First-principles data

* amorphous In-Ga-Zn-O (In:Ga:Zn = 2:2:1), In atom (bonded to 5 O; 2.66 Å from the defect) at interstitial H (charge -1; as a hydroxyl; nearest metals Zn at 2.5 Å, Ga at 2.5 Å, In at 2.7 Å, Ga at 2.8 Å and Ga at 2.8 Å): HSE06 on r²SCAN geometries (remark: such values missed their lab check, which had only other elements; a learned potential made the glass; metals trap two of the electrons, and in HSE06 such forms are almost never as stable as charge +1) nuclear quadrupole interaction constant C_Q(¹¹⁵In) 277 MHz